Computed values

Task: estimate the DFT-HSE06 result for LaCaAuAg (F-43m).
Answer: B0 53 GPa

Task: estimate the EAM (force field) result for TiAu3 (Pm-3m).
Answer: B0 142 GPa